Computed values

AuAsSe4 in C2/c, #15
functional: SevenNet-l3i5 (machine-learned potential)
remark: doubtful: it relaxed to a cell whose proportions differ from the given one's by over 8%
softest optical mode frequency at q = 0 (negative if unstable): 24.19 cm^-1

molybdenum phosphide (MoP) in P6_3/mmc, #194
functional: r2SCAN meta-GGA
softest optical mode frequency at q = 0 (negative if unstable): 169.1 cm^-1

Sr2CoB2O6 in C2/m, #12
functional: PET-OMat-S (machine-learned potential)
softest optical mode frequency at q = 0 (negative if unstable): 90.35 cm^-1

PuRh3 in Pm-3m, #221
functional: r2SCAN meta-GGA
softest optical mode frequency at q = 0 (negative if unstable): 133.1 cm^-1